{"formula": "zinc-blende GaAs", "case": "ruthenium atom occupying a gallium lattice site", "xc": "DD-RSH-CAM", "remark": "unreliable, as a larger cell changes the relaxation energy greatly", "reorganization energy for electron capture by the q = +1 defect [eV]": 0.21}
{"formula": "(10-10) face of beta-Si3N4 carrying 4.5 NH2 and 4.5 NH groups per square nanometer", "case": "etch step (*N)2SiF2 + H2O(g) → (*N)SiF2(OH) + *NH (H2O breaking the Si-N back bond; once the site has reacted with 1 HF), in-plane cell area of 1.32 nm²", "xc": "r2SCAN+rVV10", "remark": "not checked against measurements", "initial-state adsorption energy E_ad (negative for binding) [eV]": -0.71, "energy change on forming the product from the separated reactants [eV]": -0.46}
{"formula": "reaction HCOOH* → HCO* + OH* on Ru(0001) precovered with 3.1 Me-amd per nm²", "case": "1.59 nm² cell, Me-amd: N,N'-dimethylacetamidinate", "xc": "rev-vdW-DF2", "remark": "this method missed its lab check on clean surfaces' barriers; it binds differently on the clean surface; the clean surface's cell may differ in width", "ΔE_TS relative to the clean surface (gas-phase reference for both) [eV]": 0.59}
{"formula": "vitreous As2Se3", "case": "one N2 molecule, lowest-energy interstitial site of one cell, centre 2.76 Å from the nearest pristine host atom, shortest contact with the host N···Se 3.13 Å", "xc": "r2SCAN on r2SCAN+rVV10 geometries", "remark": "not checked against measurements; a learned potential made the glass", "solution energy E_sol (gas-phase reference, negative = bound) [eV]": 0.30}